DFT results

GW (G0W0 from PBE) run on LiSrGaP₂ (I-4m2), uniaxial strain ∥ [110]: +1% finished: calculated E_gap = 1.19 eV